Calculated properties

Formula  Space group  Theory  Energy of formation [eV/atom]
Pt5NiZn4  P4/mmm  PET-OMat-S (machine-learned potential)  -0.46